AlBAs2 [P-4m2]; WC (remark: doubtful: it includes the strain energy of another functional's geometry); energy of mixing from BAs and AlAs in the F-43m structure: 218.7 meV/atom